Calculated properties

formula & symmetry & method & remark & energy of mixing ΔE_mix (reference states: BaMgPH and CaMgPH, both in space group P4/nmm) [meV/atom] \\
\hline
Ba₃CaMg₄P₄H₄ & I4mm & vdW-DF3-opt2 & doubtful: it includes the strain energy of another functional's geometry & 8.385 \\